First-principles data

With r2SCAN, we obtain for orthorhombic Zr2NiN (space group Cmcm, No. 63) an elastic constant C11 of 303 GPa, an elastic constant C12 of 123 GPa, an elastic constant C13 of 104 GPa, an elastic constant C22 of 258 GPa, an elastic constant C23 of 146 GPa and an elastic constant C33 of 352 GPa.
Calculations on orthorhombic CuPtAsS2 (space group Cmc2_1, No. 36) with r2SCAN yield an elastic constant C44 of 37.9 GPa, an elastic constant C55 of 49.1 GPa and an elastic constant C66 of 55.2 GPa.
With r2SCAN, we obtain for Ag2Cr3TaS8 (space group R-3m) an elastic constant C11 of 127 GPa, an elastic constant C12 of 69.2 GPa, an elastic constant C13 of 62.2 GPa, an elastic constant C33 of 133 GPa, an elastic constant C44 of 26.9 GPa and an elastic constant C14 of 7.9 GPa.
Calculations on monoclinic PrTm3S6 (space group P2_1/m, No. 11) with r2SCAN yield an elastic constant C46 of -0.9 GPa.
Calculations on triclinic Pt2Cu2Au3 (space group P-1, No. 2) with r2SCAN yield an elastic constant C24 of 0.5 GPa, an elastic constant C25 of 2.7 GPa, an elastic constant C26 of -17.0 GPa, an elastic constant C34 of -10.6 GPa, an elastic constant C35 of -2.3 GPa and an elastic constant C36 of 2.6 GPa.
Calculations on orthorhombic InGe2Te3 (space group Immm, No. 71) with r2SCAN+rVV10 yield an elastic constant C44 of 11.6 GPa, an elastic constant C55 of 55.8 GPa and an elastic constant C66 of 20.2 GPa.
With r2SCAN, we obtain for γ-CuBr an elastic constant C11 of 57.9 GPa, an elastic constant C12 of 45.4 GPa and an elastic constant C44 of 17.5 GPa. In the lab, CuBr (F-43m) shows a C11 of 43.5 GPa, a C12 of 34.9 GPa and a C44 of 14.7 GPa.
With r2SCAN, we obtain for tetragonal Sc2Mg2Ru (space group I4/mmm, No. 139) an elastic constant C11 of 163 GPa, an elastic constant C12 of 24.5 GPa, an elastic constant C13 of 48.7 GPa, an elastic constant C33 of 62.8 GPa, an elastic constant C44 of 55.2 GPa and an elastic constant C66 of 22.1 GPa.